| compound | system | theory | remark | ZPE(separated products) − ZPE(separated reactants) [eV] |
|---|---|---|---|---|
| Si(111), with one H on each top Si atom | etch step (*Si)SiI3 + I(g) → *Si• + SiI4(g) (I• breaking the last Si-Si back bond; once the site has reacted with 2 HI), 1.15 nm² cell | r2SCAN+rVV10 | other bonds change too; without the halogen atom's spin-orbit coupling | 0.00 |